Computed values

## amorphous InGaZnO4, O atom (bonded to 1 In, 1 Ga and 2 Zn; 2.91 Å from the defect) at an O vacancy (charge 0; the missing O was bonded to 2 In, 1 Ga and 1 Zn; nearest metals In at 2.0 Å, In at 2.1 Å, Ga at 2.4 Å, Zn at 2.4 Å and In at 3.2 Å)
r2SCAN meta-GGA results
remark: such values missed their lab check; a learned potential made the glass; the sign means little, as η is near 1
¹⁷O quadrupolar coupling constant C_Q: -1.52 MHz
EFG tensor asymmetry: 0.94